{"formula": "reaction Ni(CH2CHCH2)(Cp)* + H* → Ni(CH2CHCH2)* + CpH* on Al-terminated NiAl(100)", "xc": "harmonic transition-state theory on RPBE//rev-vdW-DF2", "remark": "only an estimate, as no saddle converged", "lg(k_f/s⁻¹) at 200 °C, site-normalised, unit coverages": 4.6, "lg(k_f/s⁻¹) at 300 °C, site-normalised, unit coverages": 6.1, "lg(k_f/s⁻¹) at 400 °C, site-normalised, unit coverages": 7.1, "log10 of the site-normalized backward rate constant in s⁻¹ at unit coverages, 300 °C": -3.0}
{"formula": "La-doped HfO2/SiO2 on Si(001)", "case": "O atom (bonded to 2 Si at 1.64 Å with an angle of 142°; 2.1 Å from the defect's centre; at the Si/SiO2 interface at the channel's lower face) at a Si dangling bond (backed by two Si and one O) with added Cl (charge 0; 0.4 Å into the amorphous SiO2 from the Si/SiO2 interface at the channel's lower face) in a stack", "xc": "PBEsol ΔSCF on HSE06 geometries", "remark": "atoms' shifts narrowly missed their lab check; one small model of the interface", "E_B(O 1s, with defect) − E_B(O 1s, same atom without defect) [eV]": 0.05, "initial-state term of ΔE_B(O 1s) relative to the same atom in the defect-free model [eV]": 0.06, "ΔE_B^final(O 1s), screening term only, vs. the same atom without the defect [eV]": -0.01}
{"formula": "R3m-phase InGaZnO4 doped on the Ga site at Pb/(Pb + Ga) = 11.1 at.% (1.4×10²¹ Pb atoms/cm³)", "case": "crystal with Ga and Zn in separate layers, periodic array of neutral dopants, at the undoped r2SCAN lattice", "xc": "r²SCAN", "remark": "not checked against measurements", "mean linear strain ε_lin if the fixed-cell constraint were released [%]": 0.719, "lattice strain parallel to c on releasing the cell constraint [%]": 0.513, "relative linear expansion perpendicular to c expected on cell optimization [%]": 0.822, "fractional lattice constant change divided by dopant number density [Å3]": 5.27, "computed strain-induced band-gap shift (dopant lattice strain only) [eV]": -0.078}
{"formula": "additional Co atom in organosilicate glass (SiCOH) containing one CH3 group for every three Si", "case": "Fermi level at mid-gap", "xc": "PBEsol on r²SCAN geometries", "remark": "not checked against measurements; the glass is a bond-switching model; a higher charge may be more stable", "minimum-energy charge state q [e]": 1}
{"formula": "amorphous phase of In-Ga-Zn-O with 1:4:1 cation stoichiometry", "case": "48 Ga atoms, defect-free, quenched sample 5", "xc": "r²SCAN with semicore states", "remark": "such values missed their lab check; a learned potential made the glass", "mean absolute ⁷¹Ga quadrupolar coupling constant C_Q over all sites [MHz]": 17.2, "average magnitude of C_Q(⁷¹Ga) for the 30 Ga atoms bonded to 4 O [MHz]": 17.9, "average magnitude of C_Q(⁷¹Ga) for the 17 Ga atoms bonded to 5 O [MHz]": 16.6}
{"formula": "MgZnO2 (Pmc2₁) with 6.25% Sn substitution for Mg (1.3×10²¹ cm⁻³)", "case": "ordered alloy, periodic array of neutral dopants, at the undoped r2SCAN lattice, no spin-orbit coupling", "xc": "r²SCAN", "remark": "not checked against measurements", "conduction electron group velocity as a fraction of the undoped band's at the filling level for one electron per dopant atom, corrected for folding by the dopant superlattice": 0.83, "unfolded conduction band (CB) weight at the Fermi level for an electron density equal to the dopant density [%]": 74, "Sn-projected weight of the conduction band at the E_F expected for one electron per dopant [%]": 6.7, "contribution of the replaced host atom to the conduction band before doping, at the Fermi level for one electron per dopant [%]": 0.6}
{"formula": "monoclinic HfO2", "sg": "P21/c", "case": "S on O's site next to Sr on Hf's site, in its lowest form at each charge", "xc": "HSE06", "remark": "not checked against measurements", "algebraically smallest eigenvalue of P_ij, the elastic dipole tensor, in the 0 charge state (positive if the crystal expands) [eV]": 10.8, "middle principal value of the elastic dipole tensor P_ij at q = 0 (positive = expands the crystal) [eV]": 23.9, "largest principal value of the elastic dipole tensor in charge state 0 (positive for lattice expansion) [eV]": 31.1}
{"formula": "3C-GaP", "case": "Ti substituting for Ga, charge 0, spin 1/2, about D2 symmetry, nucleus: Ga with 4 P at 2.35 to 2.36 Å, 3.89 Å from the atom with the most spin, mean of 4 alike", "xc": "DD-PBE0 on HSE06 geometries", "Voronoi atomic spin population ρ [electrons]": 0.010}
{"formula": "coherent epitaxial Si0.5Ge0.5 film on Si(001)", "case": "Ge atom (bonded to 1 Si at 2.40 Å and 2 Ge at 2.46 to 2.51 Å; 3.5 Å from the defect's centre; 3.2 Å into the Si0.5Ge0.5 from the interface) at a Ge vacancy (charge -2; 0.7 Å into the Si0.5Ge0.5 from the interface) in a stack", "xc": "r²SCAN ΔSCF on HSE06 geometries", "remark": "atoms' shifts narrowly missed their lab check; one small model of the interface", "E_B(Ge 2p, with defect) − E_B(Ge 2p, same atom without defect) [eV]": -0.92}
{"formula": "B4 OZn", "case": "O vacancy paired with Cu substituting for Zn, charge 0, spin 1/2, about Cs symmetry, nucleus: O with 4 Zn at 1.97 to 2.01 Å, 3.12 Å from the atom with the most spin", "xc": "HSE06", "remark": "this charge is never the stable one", "oxygen-17 hyperfine interaction tensor eigenvalue closest to zero [MHz]": -0.64, "principal component of A(¹⁷O) with the second-largest magnitude [MHz]": -0.71, "¹⁷O principal hyperfine coupling constant (largest in magnitude) [MHz]": -3.96, "core spin-polarisation contribution to A_iso(¹⁷O) [MHz]": 0.66}
{"formula": "hydroxylated MgO(111) with 9.8 of its 13.1 bridging OH groups per nm² replaced by F", "case": "reaction OH(surface) + HF(g) → F(surface) + H2O(g), 0.92 nm² cell", "xc": "RPBE//r²SCAN+rVV10", "remark": "not checked against measurements", "mean energy of reaction for building up this coverage from zero [eV]": -0.86, "ΔE_r averaged over the coverage interval starting at 6.6 nm⁻² and ending at this coverage [eV]": -0.69}
{"formula": "zircon-type O4SiZr", "case": "La substituting for Zr, net spin 2 μB at charge +1 and 1 μB at charge 0", "xc": "HSE06", "remark": "from an extrapolated curve; such barriers missed their lab check, and real ones can be far lower", "height of the crossing point above the initial-state minimum in the configuration coordinate diagram, hole capture at q = 0 [eV]": 0.14, "Marcus barrier for valence-band hole capture by the 0 charge state [eV]": 0.18}